DFT results

RbTl$_{2}$MnCl$_{5}$ (#140) | r2SCAN+U+rVV10 | maximum spin moment within an atomic sphere: 4.31 Bohr magnetons